DFT results

Compound	System	Theory	Density of states N(E) averaged over approximately EF ± 0.2 eV [states/eV per atom]	E_strained − E_unstrained [meV atom⁻¹]	Uniaxial membrane stress (negative in compression) [N/m]
VSnSe4	nanosheet, ε = +2% along the shortest lattice translation, zero transverse strain	DFT (PBEsol)	0.482	1.857	0.931